First-principles data

Crystal  Space group  Case  Functional  Remark  Result
monoclinic zirconium(IV) oxide  -  point defect Cr_Zr, charge 0, spin 1, about C1 symmetry, nucleus: Zr with 7 O at 2.04 to 2.28 Å, 3.1 Å from the atom with the most spin  HSE06  hardly checked against measurements for such a metal; the isotropic part lacks core polarization  ⁹¹Zr anisotropic hyperfine coupling constant b (A∥ = a + 2b) -0.86 MHz
aqueous-phase silicon–oxygen bond cleavage by H3PO4 in hydrogen silsesquioxane modeled as the SiH2(OSiH3)–OSiH3 cluster  -  3 additional explicit water molecules, 1 M etchant, associative mechanism  ωB97M-V/SMD//B3LYP-D4  this method missed its lab check  G(product complex) − G(separated reactants) at 25 °C 30.2 kJ/mol
restructured fluorinated hexagonal-La2O3(0001) slab with F, after HF adsorption at 5.0 per nm²  -  simulation cell with a 1.20 nm² cross-section parallel to the surface  r²SCAN+rVV10  a rebuilt layer, which a real surface needn't reach; from a provisional projection  ICOHP(H-O), mean for added H bonded to 1 O -9.36 eV; mean ICOBI per H–O bond, added H with 1 O neighbors 0.82
Nb2N (niobium subnitride)  P-31m, no. 162  point defect C_i, alternative low-energy site, C kicks out a host N atom and occupies its site, coordinated by 6 Nb and 1 N, 0.14 Å from the nearest ideal N position, with host N displaced off-lattice  r2SCAN  not checked against measurements; the lowest interstitial has a host atom off its site, which may take a high barrier to reach  energy relative to r2SCAN's most stable site (C next to 6 Nb, host N displaced off the lattice sites), without zero-point energy 0.05 eV
AlMo3  Pm-3n, no. 223  point defect Ar_i, Ar dissolved from Ar gas into its most stable position, adjacent to 3 Mo and 2 Al  r2SCAN  not checked against measurements  E_sol (no ZPE) 12.69 eV; E_sol (with ZPE) 12.75 eV
amorphous-phase Ga2O3  -  O atom (bonded to 3 Ga; 2.72 Å from the defect) at an O vacancy (charge 0; the missing O was bonded to 3 Ga; nearest metals Ga at 1.4 Å, Ga at 1.6 Å, Ga at 2.3 Å, Ga at 3.1 Å and Ga at 3.6 Å)  r2SCAN  such values missed their lab check; a learned potential made the glass  ¹⁷O quadrupole coupling constant (C_Q) 5.11 MHz; EFG asymmetry parameter η 0.09
dissociation Si3H8* → SiH3SiHSiH3* + H* on the mixed Ni/Si-terminated NiSi(111) surface precovered with 1.9 dmap per nm²  -  1.54 nm² cell, dmap: 1-dimethylamino-2-propoxide  harmonic transition-state theory on optB88-vdW//rev-vdW-DF2  the same calculation in rev-vdW-DF2 missed its lab check on clean surfaces' barriers; an adsorbed state may be short-lived; it may split as it lands; the layer has a lower arrangement that the search missed  log10 k_fwd (s⁻¹) at 200 °C 8.7; log10 k_fwd (s⁻¹) at 300 °C 9.2; log10 k_fwd (s⁻¹) at 400 °C 9.5
regular (non-defect) O atom near the interface of an amorphous Al2O3 overlayer on SnO(001)  -  6.0 Å into the amorphous Al2O3 from interface 1, total charge +1, reaction: O-H → H on another O, sought towards the channel's middle  r²SCAN+rVV10 + harmonic transition-state theory  one path at one site in one model; only H's modes are counted; no tunnelling; not checked against measurements  k_H/k_D for the forward reaction at 125 °C 3.5; k_H/k_D for the forward reaction at 400 °C 2.3
4H-SiC  P63mc  Ti on Si's site next to interstitial C, 4H polytype, charge +1, spin 1/2, on the quasi-cubic site of Si, about Cs symmetry, nucleus: C with 1 C at 1.29 Å, 2 Si at 1.89 Å and 1 Ti at 2.31 Å, with the most spin  HSE06  this charge is never the stable one  smallest-magnitude principal value of the ¹³C hyperfine tensor 3.78 MHz; intermediate-magnitude principal value of the ¹³C hyperfine tensor 3.87 MHz; A(¹³C) principal value (largest in magnitude) 87.6 MHz; core-polarization correction to the ¹³C Fermi-contact hyperfine coupling -31.4 MHz
gas-phase dissociation CoFCl(tmeda) → CoCl(tmeda) + F  -  tmeda: tetramethylethylenediamine  ωB97M-V//ωB97X-D3(BJ)  not checked against measurements  bond dissociation energy D_0 5.15 eV
intermediate in the aqueous cleavage of the Si-C bond of Si(OH)3-CH3 (a cluster model of a low-k organosilicate) by HF  -  6 further explicit waters, etchant at 1 mol/L, associative path; at this point: adduct  ωB97M-V/SMD//B3LYP-D4  -  Wiberg bond index of the Si–C bond to the leaving group 0.79; intrinsic atomic orbital (IAO) charge on the Si center 1.83 e; IAO charge on the leaving C -0.93 e; Wiberg bond index (WBI) for the new Si-F bond 0.51
WZ Al0.86B0.14N(0001) between Mo-terminated MoN(0001) plates with no voltage across them  -  8 cation planes thick, ordered alloy with zigzag chains of the rarer cation, NiAs-type MoN strained to fit the film, single domain, at the interface that the polarization points toward  r²SCAN+rVV10  not checked against measurements; the electrode is strained by up to 6.4%; an interface reacted; the film reconstructed here  interplanar distance from the film's interfacial cation layer to the nearest electrode plane 2.58 Å; rumpling of the electrode's first atomic plane 0.21 Å; areal Bader charge density of the nearer half of the electrode -2.22 e/nm²; mean QTAIM charge of the outermost N atoms in the film -2.32 e; largest outward offset of the film's N from its terminal cation layer 1.06 Å
monoclinic hafnium(IV) oxide  -  nearest-neighbor Ta_Hf–Al_Hf pair, charge -1, spin 1/2, about C1 symmetry, nucleus: Al with 6 O at 1.85 to 2.10 Å, part of the defect, 3.76 Å from the atom with the most spin  DD-PBE0 on HSE06 geometries  -  ²⁷Al quadrupolar coupling constant -2.82 MHz; spin density integrated over the atom's Voronoi cell 0.001 electrons
a-InZnO (In:Zn = 2:1)  -  In atom (with a share of the trapped electrons; neighbours O at 2.17, 2.22, 2.22, 2.25 and 2.64 Å; nearest metal In at 2.83 Å; 5.46 Å from the defect) at interstitial H (charge -1; as a hydroxyl; nearest metals Zn at 2.4 Å, In at 2.6 Å, In at 2.7 Å, Zn at 2.8 Å and In at 2.9 Å)  r²SCAN ΔSCF  not checked against measurements; a learned potential made the glass; it may ionize in a larger cell; metals trap two of the electrons, and in HSE06 such forms are almost never as stable as charge +1; includes a lasting rearrangement of the glass; without the cell's charged background, about 0.2 eV higher per unit of positive charge  In 3d XPS binding energy shift vs. the mean over In atoms in the defect-free film -0.45 eV
CuAu-I ordered InGaAs2  P-4m2  Pd on Ga's site, In and Ga in alternate (001) planes (the real alloy is mostly random), charge +1, atom: Pd with 4 As at 2.41 to 2.47 Å, part of the defect  r2SCAN  -  net Bader charge on Pd in the ground state -0.10 e
a bilayer of GaSe-type GaInS2 (S-In-Ga-S from the bottom) on PtSe2 in AbC CbbC stacking  -  sites lettered from the bottom, anions in capitals, strained to a common lattice  rev-vdW-DF2  not checked against measurements; sensitive to the choice of valence shells  energy relative to AbC AccA stacking 83.77 meV per unit cell; perpendicular distance between facing atomic planes of neighbouring layers 3.671 Å
Si0.75Ge0.25(110)/SiO2 interface with Si0.75Ge0.25 pseudomorphically strained to Si  -  Si dangling bond (backed by three Si, a centre of the Pb family) with added Cl near the interface, located in Si0.75Ge0.25, interface 1 at a distance of 1.0 Å  HSE06  one site in one model; the site was built around H, so may be tight; a lower structure may be missing; not checked against measurements  Cl binding energy at fixed charge state q = 0 (free-atom reference, positive = bound) 3.72 eV; Cl BE w.r.t. isolated atom (Fermi level at Si0.75Ge0.25 VB maximum, positive = bound) 3.72 eV; energy gain on capture of a neutral Cl atom from vacuum (Fermi level at the centre of the Si0.75Ge0.25 gap, positive if exothermic) 3.72 eV; E_b vs. free Cl atom (E_F = E_c of Si0.75Ge0.25, > 0 if bound) 3.47 eV
alpha-cristobalite SiO2 (101) surface carrying 4.9 × 10¹⁴ single silanols/cm²  -  band of the O-H stretch of OH bonded to Si (the lower in wavenumber of 2 such; one mode per cell) at the reacting site after the step Y-O-H* + HfCl4 → Y-O-HfCl3* + HCl (earlier: YCp3 binds at O-H and loses Cp as CpH, then H2O replaces the grafted group's Cp with OH, releasing CpH (twice)), cell covering 1.6 square nanometres  PBEsol  another conformer than in r2SCAN+rVV10; one OH had gained or lost an atom beforehand, which the equation doesn't show; the product may have lower forms  mean internuclear distance r of the bonds taking part in the stretch 0.977 Å
the reaction Al(EtCp)(CH3)* → Al(CH3)* + (EtCp)* on Al-terminated NiAl(100)  -  -  r²SCAN+rVV10//rev-vdW-DF2  this method puts whole depositions too far uphill; an adsorbate's ring lies on the surface, and has nearly left its metal  surface reaction energy ΔE, each adsorbate in its own cell -1.40 eV
wurtzite gallium mononitride  P6_3mc, no. 186  nearest-neighbor Mn_Ga–In_Ga pair, charge 0, spin 2, about Cs symmetry, nucleus: Ga with 4 N at 1.94 to 1.96 Å, 3.13 Å from the atom with the most spin, mean of 2 alike  PBEsol on HSE06 geometries  -  ⁶⁹Ga quadrupole coupling constant 5.33 MHz; spin density integrated over the atom's Voronoi cell 0.006 electrons
AlTi2C  P6_3/mmc, no. 194  point defect Re_i  optB86b-vdW on r²SCAN geometries  not checked against measurements  heat of solution of Re from bulk rhenium 1.68 eV
gas-phase ion-pair formation e⁻ + ZnEt(NMe2) → ZnEt⁻ + NMe2⁺ (rearranged) + e⁻  -  -  B2GP-PLYP-D3(BJ)//ωB97X-D3(BJ)  not checked against measurements  thermodynamic threshold (T = 0 K) 7.93 eV
clean amorphous InGaZnO4 surface  -  C atom (in C4H12HfN2; bonded to 3 H and N; one of 4 alike) of the adsorbed product of the step Hf(NMe2)3* → Hf(NMe2)2* + NMe2* (earlier: Hf(NMe2)4 dissociates at its bond to NMe2), adsorbed at a surface density of 0.86 × 10¹⁴ per cm²  r²SCAN ΔSCF on r²SCAN+rVV10 geometries  not checked against measurements; one small patch, and a learned potential made the glass; the product may have lower forms  core-level C 1s binding-energy shift relative to C bonded to 3 H and N in gaseous Hf(NMe2)4, a mean over 8 such atoms 0.17 eV; C 1s ΔE_i, initial-state part, relative to C bonded to 3 H and N in gaseous Hf(NMe2)4, averaged over 8 such atoms 1.03 eV; C 1s core-level shift, final-state (screening) term, referenced to the average over 8 C bound to 3 H and N in gaseous TDMAH -0.86 eV
a-GaZnO (Ga:Zn = 1:1)  -  O atom (neighbours Ga at 1.83 Å (which has 4 O), Zn at 1.88 Å (3 O), Zn at 1.95 Å (4 O)), quenched structure 3, no defects, broadening of 1 eV, energy axis shifted so the ZnO peak matches experiment  r²SCAN with a full core hole  such values missed their lab check; a learned potential made the glass  O K-edge absorption onset at a cross section of 0.25 Mb 532.22 eV; normalized first moment of the O K-edge XAS spectrum over 528–548 eV 538.76 eV; 1st peak energy in O K-XANES (of 3 peaks) 533.7 eV; position of the 2nd of 3 oxygen K-edge absorption peaks 535.7 eV; position of the 3rd of 3 oxygen K-edge X-ray absorption peaks 543.7 eV
adsorbed dimethylamine on an adsorbate-free GaSb(110) surface  -  0.63 intact molecules per nm²  r²SCAN+rVV10  -  Bader charge on the adsorbate (net, positive for electron loss) 0.08 e; vacuum level shift ΔE_vac due to adsorption -0.56 eV
Ag2Ca  Imma, no. 74  (011)-oriented single crystal, current in the (011) plane at 90° to [100], completely diffuse boundary scattering at the surfaces  r²SCAN + a Boltzmann size-effect model  not checked against measurements; its bulk resistivity comes from a calculation that missed its lab check  resistivity of a 5 nm wide square wire at 295 K 40.8 μΩ-cm; resistivity of a 10 nm wide square wire at 295 K 25.3 μΩ-cm; resistivity of a 20 nm wide square wire at 295 K 17.2 μΩ-cm
fluorinated m-HfO2(-111) with 18.3 F/nm²  -  reaction HfCl2* + F* + HCl(g) → HfCl3* + HF(g) at a top Hf atom (originally bonded to 6 F; already out on the surface, 6.3 Å from its lattice site), 1.31 nm² cell of a rebuilt version of the surface  r²SCAN+rVV10  not checked against measurements; the surface has many rebuilt forms, and lower ones may exist; the surface is metastable, as it has a lower form  reaction energy ΔE for taking up the ligand 0.26 eV
substrate-free Hf0.5Zr0.5O2 film 6 cation layers thick, cut parallel to the (001) plane of the monoclinic P21/c crystal  -  Hf and Zr in alternate planes, 2×1 cell, bare, doped with 1 La for Hf and 1 interstitial H per 53 Å² cell, dopants in the outermost cation layer at the face with the lower vacuum level before doping  one-shot HSE06 on r²SCAN+rVV10 orbitals and geometries  not checked against measurements; the k-mesh can miss a band edge  I_P at the higher-vacuum-level face (pre-doping) 8.85 eV; I_P at the lower-vacuum-level face (pre-doping) 7.83 eV; E_A at the face with the higher vacuum level prior to doping 3.27 eV; electron affinity at the face with the lower pre-doping vacuum level 2.25 eV; calculated energy band gap (counting any surface states) 5.58 eV
scission of surface-bound CH3C(C)O into surface-bound CH3CO and a carbon adatom on Pt(111)  -  -  r²SCAN+rVV10//rev-vdW-DF2  not checked against measurements  surface reaction energy ΔE, each adsorbate in its own cell -0.24 eV
a-InGaZnO (In:Ga:Zn = 3:2:1)  -  O atom (bonded to 4 In and 1 Zn; 3.16 Å from the defect) at an O vacancy holding one H (charge +1; as H on metal; the missing O was bonded to 2 In, 1 Ga and 1 Zn; nearest metals Ga at 1.9 Å, Zn at 2.1 Å, In at 2.3 Å, In at 2.7 Å and In at 3.2 Å)  HSE06 on r²SCAN geometries  such values missed their lab check; a learned potential made the glass  ¹⁷O quadrupole coupling constant (C_Q) -2.02 MHz
reaction Ir(C2H4)(Cp)* → Ir(Cp)* + C2H4* on Ir(211)  -  -  harmonic transition-state theory on rev-vdW-DF2  this method missed its lab check on barriers; an adsorbate's ring lies on the surface, and has nearly left its metal  log10 k_fwd (s⁻¹) at 200 °C 11.1; log10 k_fwd (s⁻¹) at 300 °C 11.5; log10 k_fwd (s⁻¹) at 400 °C 11.9
first transition state in the aqueous cleavage of the Si-H bond of SiH-H on an edge of a ten-atom cage cut from silicon and capped with H, as on a (100) face (a cluster model of silicon) by OH⁻ with N(CH3)4⁺  -  3 further explicit waters, etchant at 1 mol/L, its parts already together, associative path; at this point: Si-O forms  B3LYP-D4/C-PCM  -  Si–H distance to the leaving group 1.531 Å; imaginary-mode frequency ν_i (magnitude) 92 cm⁻¹; length of the partially formed Si-O bond 2.366 Å; entering group–reaction centre–leaving group angle 173 degrees